DFT results

The Auᵢ defect in trigonal lithium niobate (under the most favourable growth conditions for the dopant, Δμ_Au = 0 eV relative to the elemental phase) was studied in r2SCAN with HSE06 band edges (remark: a lower state may be missing; the guest may have taken a host atom's site; not checked against measurements), where its E_f(q = +3, E_F = E_VBM) equals -3.91 eV, its E_f(q = +1, E_F = E_VBM) equals 0.82 eV and its formation energy with the Fermi level at midgap equals 3.33 eV.
The 11 non-hydroxyl O atoms (those within 4 Å of the defect) at interstitial H (charge +1; as a hydroxyl; nearest metals Ga at 2.3 Å, Ga at 2.5 Å, In at 2.8 Å, Ga at 2.8 Å and In at 3.3 Å) in amorphous In-Ga-O with In:Ga = 1:5 was studied in DFT-r2SCAN (remark: not checked against measurements; a learned potential made the glass; includes a lasting rearrangement of the glass; without the cell's charged background, about 0.2 eV higher per unit of positive charge), where its mean initial-state ΔE_B(O 1s) relative to the same atoms with no defect equals 0.03 eV.
The ligand transfer F* + Ga(CH3)3 → CH3* + GaF(CH3)2, which hands CH3 to a top Hf atom (originally bonded to 5 F and 1 O) on am-HfO₂ with 6.7 F per nm² of surface (in-plane supercell area: 1.19 nm2) was studied in rev-vdW-DF2//r2SCAN+rVV10 (remark: r2SCAN+rVV10 missed its lab check on barriers; a higher saddle may lie on the way; a lower path may exist; a more strongly bound state lies off this path; one patch of a glass that a learned potential made; the barrier may be largely the molecule's release from another site; the saddle may be that of another motion; the surface is metastable, as it has a lower form), where its overall activation barrier including product desorption (maximum energy increase from any state to a subsequent one) equals 1.64 eV.
Within DFT-HSE06, As on Se's site in zinc-blende ZnSe (space group F-43m) (net spin 0 μB at charge +1 and 1 μB at charge 0) (remark: one vibration describes it poorly; from an extrapolated curve; such values missed their lab check) is found to have a dimensionless Huang–Rhys coupling constant S for the defect relaxing in charge state +1 from its charge 0 geometry of 24.